Simulation summary

We ran r²SCAN+rVV10 on N substituting for O (site 2 of 2) in Ca3RuO6 [R-3] (1 in 24) and found that its computed widest gap near the Fermi level is 0.493 eV and its computed gap between filled and empty levels is 0.000 eV.